Computed values

Crystal, System, Theory, Remark, Result
Mo_Si substitutional defect near the interface of amorphous SiO₂ on 1L MoS₂, "interface 2, depth 5.3 Å into a-SiO₂, 4 oxygen neighbors", TASK, one site in one model; the same calculation in HSE06 missed its lab check, "E(+1/0) − E_v, 1L-MoS₂ 0.59 eV"
S_O substitutional defect near the interface of amorphous HfO₂ on 1L MoS₂, "interface 2, depth 0.9 Å into a-HfO₂, 3 hafnium neighbors", HISS, one site in one model; one charge is only metastable; a nearby site is lower; a lower state of another sort isn't counted; includes a wider rearrangement of the stack; the same calculation in HSE06 missed its lab check, "E(+2/+1) − E_v, 1L-MoS₂ 2.28 eV"